| Crystal | Symmetry | System | Theory | Remark | Result |
|---|---|---|---|---|---|
| an isolated pair of neutral Ni and Ag atoms | - | lowest electronic state found, classical scattering by the repulsive part of the potential, by centre-of-mass energy | scalar-relativistic LDA | not checked against measurements | momentum-transfer cross section (at 100 eV) 4.09 Å²; momentum-transfer cross section (at 300 eV) 2.58 Å²; momentum-transfer cross section (at 1000 eV) 1.42 Å²; momentum-transfer cross section (at 3000 eV) 0.774 Å² |
| AlN | F-43m, cubic | indium replacing aluminum at the intrinsic stacking fault on the (111) plane, 0 charge state, referenced to the corresponding site in the bulk | HSE06 on r2SCAN geometries (VASP) | not checked against measurements | site energy (0.3 Å from the fault's middle towards the cation face, in hexagonal stacking) 0.149 eV; site energy (2.2 Å from the fault's middle towards the anion face, in hexagonal stacking) 0.062 eV; site energy (4.7 Å from the fault's middle towards the anion face, in cubic stacking) -0.004 eV |
| bare Ru(0001) against SiOCH (modelled by methylated amorphous SiO2 with 2.8 Si-CH3 and 1.4 OH per nm²) | - | initial uptake of tricarbonyl(trimethylenemethane)ruthenium after the inhibitor aniline (100 Pa; a layer with a one-molecule gap in each cell wherever it stays), p_precursor = 10 Pa | transition-state theory on rev-vdW-DF2//r2SCAN+rVV10 (no better than guessing on published processes) | this method missed its lab check on sticking probabilities; first steps on ideal surfaces, not a film's selectivity; one patch of a glass that a learned potential made; the limits are for a further step that takes 1 s or no time; the slab may have a lower form; this approach missed its lab check on selectivity; uptake on Ru(0001) may be too high; uptake on SiOCH is rough | lower limit of log10 of the uptake rate on Ru(0001) over that on SiOCH (250 °C) 9.9; lower limit of log10 of the uptake rate on Ru(0001) over that on SiOCH (350 °C) 9.0; upper limit of log10 of the uptake rate on Ru(0001) over that on SiOCH (250 °C) 12.3; upper limit of log10 of the uptake rate on Ru(0001) over that on SiOCH (350 °C) 13.1 |
| Σ79 (11 1 6)[11-2] symmetric tilt grain boundary in bcc Mo | - | - | r2SCAN meta-GGA | - | shortest Mo-Mo distance 2.38 Å |
| ScAg4 | I4/m, tetragonal | relaxed using the r2SCAN functional | r2SCAN+SOC + Boltzmann transport with a constant mean free path | the same calculation in r2SCAN missed its lab check | apparent carrier density from the size of the mean Hall coefficient at 295 K 2.32 ×10²² cm⁻³; Hall mobility at 295 K per nm of mean free path 1.65 cm²/(V s) |
| interstitial H near the interface between nitrided SiO2 and the polar faces of 4H-SiC | - | SiO2/Si-face 4H-SiC(0001) after nitridation, within the amorphous SiO2 layer 3.5 Å from interface 1, q = +1: bound to 1 O, q = -1: bound to 1 Si | HSE06 hybrid DFT | one site in one model; this method missed its lab check | isotropic H-1 hyperfine coupling of the atom with the most spin (charge state 0) 1458.7 MHz |
| protolytic elimination of HF from NbF5 + N2H4 to form Nb(NH2NH)F4 in the gas phase | - | - | ωB97X-D3(BJ) | - | Nb-N distance (new bond in the first product) 1.96 Å; Nb-N Mayer bond order (new bond in the first product) 1.35; Hirshfeld charge on the Nb in the first product 1.02 e; H-F distance (new bond in the second product) 0.93 Å; H-F Mayer bond order (new bond in the second product) 0.97 |
| reaction HCl* + O* → OH* + Cl* on Al-terminated γ-TiAl(110) | - | - | harmonic transition-state theory on r2SCAN+rVV10//rev-vdW-DF2 | the same calculation in rev-vdW-DF2 missed its lab check on barriers; the slab's lower magnetic state isn't used | log10 of the forward rate constant in s⁻¹ (200 °C, per site at unit coverages) 11.1; log10 of the forward rate constant in s⁻¹ (300 °C, per site at unit coverages) 11.2; log10 of the forward rate constant in s⁻¹ (400 °C, per site at unit coverages) 11.2 |